Formula & Space group & Method & Bulk modulus K [GPa] \\
\hline
SrCaGe4 & Immm & r2SCAN & 48 \\